| Crystal | Symmetry | Method | Result | experiment |
|---|---|---|---|---|
| Nb4AsP3 | Cm | DFT-PBE | lattice constant a 11.99 Å; lattice constant b 3.360 Å; lattice constant c 6.788 Å; density 6.832 g/cm³; mean distance to the nearest neighbour 2.551 Å; β of the conventional cell 106.4 ° | - |
| Cu3Sn | P63/mmc | DFT-PBE | formation energy 0.0 eV per atom | Cu3Sn (phase not stated): formation enthalpy -8 kcal/mol (298 K) |